Compound & System & Functional & Remark & q for E_VBM ≤ EF ≤ E_CBM in a-In2O3 [e] \\
\hline
V_O with added Cl near the a-HfO2/a-In2O3 interface & in the amorphous In2O3, 1.3 Å away from interface 1 & r2SCAN meta-GGA & one site in one model; shallow levels aren't counted & 1 \\